A Ga atom (bonded to 4 O; 3.44 Å from the defect) at an O vacancy holding one H (charge +1; as H on metal; the missing O was bonded to 1 In and 2 Ga; nearest metals Ga at 1.8 Å, In at 2.2 Å, Ga at 2.3 Å, Ga at 3.4 Å and Ga at 3.7 Å) in amorphous In-Ga-O with In:Ga = 1:5 was studied in HSE06 on r2SCAN geometries (remark: such values missed their lab check; a learned potential made the glass), where its quadrupole coupling C_Q of ⁷¹Ga equals 16.6 MHz. A Ga atom (bonded to 5 O; 3.56 Å from the defect) at an O vacancy holding one H (charge +1; as H on metal; the missing O was bonded to 1 In, 1 Ga and 1 Zn; nearest metals Ga at 1.9 Å, Zn at 2.3 Å, In at 2.6 Å, Zn at 3.0 Å and In at 3.5 Å) in In-Ga-Zn oxide (amorphous, 4:2:3 metal atomic ratio) was studied in HSE06 on r2SCAN geometries (remark: such values missed their lab check; a learned potential made the glass), where its quadrupole coupling C_Q of ⁷¹Ga equals 19.7 MHz. Within LAK on r2SCAN geometries, a Ga atom (bonded to 4 O; 3.19 Å from the defect) at interstitial H (charge -1; as H on metal; nearest metals Zn at 1.7 Å, Ga at 1.7 Å, Zn at 2.7 Å, Ga at 3.2 Å and Ga at 3.2 Å) in amorphous InGaZnO4 (remark: such values missed their lab check; a learned potential made the glass; usually not the lowest form at this charge; the sign means little, as η is near 1) is found to have a quadrupole coupling C_Q of ⁷¹Ga of 10.4 MHz. A Ga atom (bonded to 4 O; 3.68 Å from the defect) at an O vacancy holding two H (charge +2; as one H on metal and a hydroxyl; the missing O was bonded to 2 Ga and 1 Zn; nearest metals Ga at 1.8 Å, Ga at 1.9 Å, Zn at 2.3 Å, Zn at 2.7 Å and Zn at 3.6 Å) in amorphous Ga-Zn-O with Ga:Zn = 1:2 was studied in HSE06 on r2SCAN geometries (remark: such values missed their lab check; a learned potential made the glass), where its quadrupole coupling C_Q of ⁷¹Ga equals 14.8 MHz.